FeNiLaSrO₆ [No. 146] by DFT-r2SCAN → heat of formation -2.39 eV/atom
FeNiLaCaO₆ [No. 7] by DFT-r2SCAN → heat of formation -2.39 eV/atom
rhombohedral CsGeCl₃ [No. 160] by DFT-r2SCAN → heat of formation -1.54 eV/atom
lithiophilite (MnLiPO₄) by DFT-r2SCAN → heat of formation -2.43 eV/atom